DFT results

## monoclinic ZrO2, Y incorporated on the Zr sublattice, charge +1, spin 1, about C1 symmetry, nucleus: Zr with 7 O at 2.09 to 2.17 Å, 2.17 Å from the atom with the most spin
DD-PBE0 on HSE06 geometries results
remark: a lower, rearranged state exists; the isotropic part lacks core polarization
axial ⁹¹Zr hyperfine coupling b (A∥ = a + 2b): 0.20 MHz

## HfZrO4 [Pc], Y incorporated on the Zr sublattice next to Ga incorporated on the Hf sublattice, polar orthorhombic phase, Hf and Zr in alternate (001) planes, charge -1, spin 1/2, about C1 symmetry, nucleus: Zr with 7 O at 2.00 to 2.30 Å, 3.15 Å from the atom with the most spin
DD-PBE0 on HSE06 geometries results
remark: this charge is never the stable one; the isotropic part lacks core polarization
axial ⁹¹Zr hyperfine coupling b (A∥ = a + 2b): -0.12 MHz